a free-standing (100) film of 6 cation layers cut from antipolar orthorhombic (Pbca) Hf0.5Zr0.5O2, indexed on a 10.0 × 5.2 × 5.1 Å cell, Hf and Zr in alternate planes, at -1.5% biaxial strain, bare by one-shot HSE06 on r2SCAN+rVV10 orbitals and geometries (remark: this method missed its lab check; the k-mesh can miss a band edge) => ionization energy from the bulk VBM at the surface with the higher vacuum level 8.79 eV, IP (bulk VBM, lower-vacuum-level side) 8.47 eV
a free-standing (011) film of 8 cation layers cut from monoclinic (P21/c) ZrO2, in-plane lattice relaxed, with areas as cut, bare by HSE06 on r2SCAN+rVV10 geometries (remark: this method missed its lab check; the k-mesh can miss a band edge) => bulk-referenced ionization potential (average of the two surfaces) 7.11 eV
a free-standing (001) film of 6 cation layers cut from monoclinic (P21/c) HfO2, at +3% biaxial strain, bare by HSE06 on r2SCAN+rVV10 geometries (remark: not checked against measurements; the k-mesh can miss a band edge) => energy from the valence band maximum to the vacuum level (average of both surfaces) 7.89 eV, depth of the conduction band minimum below the vacuum level, averaged over both faces 2.44 eV, theoretical E_gap (counting any surface states) 5.45 eV
a free-standing (100) film of 5 cation layers cut from rock salt (Fm-3m) AlN, bare by one-shot HSE06 on r2SCAN+rVV10 orbitals and geometries (remark: not checked against measurements; the k-mesh can miss a band edge) => energy from the valence band maximum to the vacuum level (average of both surfaces) 5.53 eV, depth of the conduction band minimum below the vacuum level, averaged over both faces 1.09 eV, theoretical E_gap (counting any surface states) 4.43 eV
isolated slab of 4 cation layers cleaved from bulk rutile TiO2 (P42/mnm) along the (110) plane, uncapped, biaxial strain: +2% by HSE06 on r2SCAN+rVV10 geometries (remark: not checked against measurements; the k-mesh can miss a band edge) => energy from the valence band maximum to the vacuum level (average of both surfaces) 8.34 eV, depth of the conduction band minimum below the vacuum level, averaged over both faces 4.54 eV, theoretical E_gap (counting any surface states) 3.80 eV